| Crystal | Space group | Method | Result |
|---|---|---|---|
| Cu2Ag8In | C2/m | r2SCAN | average volume of copper atoms by Bader partitioning 13.2 Å3; average volume of silver atoms by Bader partitioning 17.4 Å3; average volume of indium atoms by Bader partitioning 17.9 Å3 |
| C13H13ClN2O | P-1 | r2SCAN+rVV10 | average volume of carbon atoms by Bader partitioning 10.0 Å3; average volume of hydrogen atoms by Bader partitioning 4.8 Å3; average volume of oxygen atoms by Bader partitioning 20.1 Å3; average volume of nitrogen atoms by Bader partitioning 13.6 Å3; average volume of chlorine atoms by Bader partitioning 33.0 Å3 |
| Pb₂Ti₃O₈ | C2/m, #12 | r2SCAN+rVV10 | average volume of lead atoms by Bader partitioning 23.1 Å3; average volume of titanium atoms by Bader partitioning 6.9 Å3; average volume of oxygen atoms by Bader partitioning 13.8 Å3 |
| RbK₄AuP₂ | P6₃/mmc, #194 | r2SCAN+rVV10 | average volume of rubidium atoms by Bader partitioning 28.7 Å3; average volume of potassium atoms by Bader partitioning 25.1 Å3; average volume of gold atoms by Bader partitioning 34.3 Å3; average volume of phosphorus atoms by Bader partitioning 47.3 Å3 |
| UAsTe | P4/nmm, #129 | r2SCAN+rVV10 | average volume of uranium atoms by Bader partitioning 21.2 Å3; average volume of arsenic atoms by Bader partitioning 23.3 Å3; average volume of tellurium atoms by Bader partitioning 32.9 Å3 |
| Li2YAsO | P4/mmm | r2SCAN | average volume of lithium atoms by Bader partitioning 3.5 Å3; average volume of yttrium atoms by Bader partitioning 14.2 Å3; average volume of arsenic atoms by Bader partitioning 38.2 Å3; average volume of oxygen atoms by Bader partitioning 16.9 Å3 |
| Yb4Ni10Ga21 | C2/m | r2SCAN | average volume of ytterbium atoms by Bader partitioning 14.7 Å3; average volume of nickel atoms by Bader partitioning 14.2 Å3; average volume of gallium atoms by Bader partitioning 15.4 Å3 |
| NaTl2GdF6 | I4/m | r2SCAN | average volume of sodium atoms by Bader partitioning 7.8 Å3; average volume of thallium atoms by Bader partitioning 28.7 Å3; average volume of gadolinium atoms by Bader partitioning 14.1 Å3; average volume of fluorine atoms by Bader partitioning 15.8 Å3 |
| Sr5Ag | C2/m | r2SCAN | average volume of strontium atoms by Bader partitioning 45.4 Å3; average volume of silver atoms by Bader partitioning 57.2 Å3 |
| FeRhPt₃ | Cmcm, #63 | r2SCAN | average volume of iron atoms by Bader partitioning 9.6 Å3; average volume of rhodium atoms by Bader partitioning 14.1 Å3; average volume of platinum atoms by Bader partitioning 16.3 Å3 |
| AgMgNiCl₆ | C2/c, #15 | r2SCAN+U | average volume of silver atoms by Bader partitioning 17.6 Å3; average volume of magnesium atoms by Bader partitioning 5.5 Å3; average volume of nickel atoms by Bader partitioning 10.0 Å3; average volume of chlorine atoms by Bader partitioning 26.8 Å3 |
| CaMgAl | Amm2, #38 | r2SCAN | average volume of calcium atoms by Bader partitioning 16.2 Å3; average volume of magnesium atoms by Bader partitioning 15.2 Å3; average volume of aluminum atoms by Bader partitioning 40.7 Å3 |
| Sc₇BCl₁₂ | R3, #146 | r2SCAN | average volume of scandium atoms by Bader partitioning 11.0 Å3; average volume of boron atoms by Bader partitioning 21.4 Å3; average volume of chlorine atoms by Bader partitioning 28.5 Å3 |
| SrPd2Sb2 | P4/nmm | r2SCAN | average volume of strontium atoms by Bader partitioning 19.6 Å3; average volume of palladium atoms by Bader partitioning 22.5 Å3; average volume of antimony atoms by Bader partitioning 26.3 Å3 |
| BaIn₂Sn₃ | P6/mmm, #191 | r2SCAN | average volume of barium atoms by Bader partitioning 31.8 Å3; average volume of indium atoms by Bader partitioning 28.5 Å3; average volume of tin atoms by Bader partitioning 33.3 Å3 |
| C₄H₄Cl₆Ga₂N₂ | P2₁/c, #14 | r2SCAN+rVV10 | average volume of gallium atoms by Bader partitioning 10.5 Å3; average volume of carbon atoms by Bader partitioning 10.1 Å3; average volume of nitrogen atoms by Bader partitioning 13.1 Å3; average volume of hydrogen atoms by Bader partitioning 5.4 Å3; average volume of chlorine atoms by Bader partitioning 34.1 Å3 |
| Ba₂CaCr₂O₆ | I4/mmm, #139 | r2SCAN+U | average volume of barium atoms by Bader partitioning 22.4 Å3; average volume of calcium atoms by Bader partitioning 11.4 Å3; average volume of chromium atoms by Bader partitioning 8.9 Å3; average volume of oxygen atoms by Bader partitioning 13.5 Å3 |
| LiCrN2 | Pna21 | r2SCAN | average volume of lithium atoms by Bader partitioning 3.3 Å3; average volume of chromium atoms by Bader partitioning 8.1 Å3; average volume of nitrogen atoms by Bader partitioning 16.2 Å3 |
| CsRh5S8 | C2/m | r2SCAN | average volume of cesium atoms by Bader partitioning 32.7 Å3; average volume of rhodium atoms by Bader partitioning 14.1 Å3; average volume of sulfur atoms by Bader partitioning 20.6 Å3 |
| Mn2Pt4Cu3 | C2/m | r2SCAN | average volume of manganese atoms by Bader partitioning 10.0 Å3; average volume of platinum atoms by Bader partitioning 17.9 Å3; average volume of copper atoms by Bader partitioning 11.0 Å3 |
| U₂Ni₃CuSi₄ | P4̄m2, #115 | r2SCAN | average volume of uranium atoms by Bader partitioning 19.5 Å3; average volume of nickel atoms by Bader partitioning 13.8 Å3; average volume of copper atoms by Bader partitioning 13.2 Å3; average volume of silicon atoms by Bader partitioning 14.2 Å3 |
| AuRhBr₄ | C2/c, #15 | r2SCAN+rVV10 | average volume of gold atoms by Bader partitioning 31.8 Å3; average volume of rhodium atoms by Bader partitioning 14.6 Å3; average volume of bromine atoms by Bader partitioning 31.5 Å3 |
| Ba6BiPo2I3 | C2/m | r2SCAN+rVV10 | average volume of barium atoms by Bader partitioning 31.5 Å3; average volume of bismuth atoms by Bader partitioning 60.9 Å3; average volume of polonium atoms by Bader partitioning 58.7 Å3; average volume of iodine atoms by Bader partitioning 54.3 Å3 |
| orthorhombic perovskite NdRhO₃ | - | r2SCAN | average volume of neodymium atoms by Bader partitioning 15.3 Å3; average volume of rhodium atoms by Bader partitioning 11.7 Å3; average volume of oxygen atoms by Bader partitioning 11.3 Å3 |
| C₁₅H₁₂O₂ | P2₁, #4 | r2SCAN+rVV10 | average volume of carbon atoms by Bader partitioning 10.1 Å3; average volume of hydrogen atoms by Bader partitioning 6.4 Å3; average volume of oxygen atoms by Bader partitioning 16.3 Å3 |
| C14H9BrN4O | C2/m | r2SCAN+rVV10 | average volume of carbon atoms by Bader partitioning 9.5 Å3; average volume of hydrogen atoms by Bader partitioning 6.5 Å3; average volume of oxygen atoms by Bader partitioning 18.6 Å3; average volume of nitrogen atoms by Bader partitioning 13.0 Å3; average volume of bromine atoms by Bader partitioning 38.4 Å3 |
| ordered Rb₀.₅K₀.₅CoBr₃ | C2/c, #15 | r2SCAN+U+rVV10 | average volume of rubidium atoms by Bader partitioning 29.5 Å3; average volume of potassium atoms by Bader partitioning 20.8 Å3; average volume of cobalt atoms by Bader partitioning 14.4 Å3; average volume of bromine atoms by Bader partitioning 42.3 Å3 |
| Sc₃Te₄ | Cmmm, #65 | r2SCAN+rVV10 | average volume of scandium atoms by Bader partitioning 12.0 Å3; average volume of tellurium atoms by Bader partitioning 40.1 Å3 |
| Ba₂Mg₂As₂O | C2/m, #12 | r2SCAN | average volume of barium atoms by Bader partitioning 27.2 Å3; average volume of magnesium atoms by Bader partitioning 6.2 Å3; average volume of arsenic atoms by Bader partitioning 41.9 Å3; average volume of oxygen atoms by Bader partitioning 18.8 Å3 |
| Li₂Pb₃US₆ | C2/m, #12 | r2SCAN | average volume of lithium atoms by Bader partitioning 4.3 Å3; average volume of lead atoms by Bader partitioning 24.1 Å3; average volume of uranium atoms by Bader partitioning 19.7 Å3; average volume of sulfur atoms by Bader partitioning 31.0 Å3 |
| K₂Cu₂ThS₄ | C2/m, #12 | r2SCAN | average volume of potassium atoms by Bader partitioning 21.4 Å3; average volume of copper atoms by Bader partitioning 13.5 Å3; average volume of thorium atoms by Bader partitioning 20.3 Å3; average volume of sulfur atoms by Bader partitioning 29.6 Å3 |
| Ca₆Au₃Ge₅ | Cm, #8 | r2SCAN | average volume of calcium atoms by Bader partitioning 14.6 Å3; average volume of gold atoms by Bader partitioning 27.8 Å3; average volume of germanium atoms by Bader partitioning 31.3 Å3 |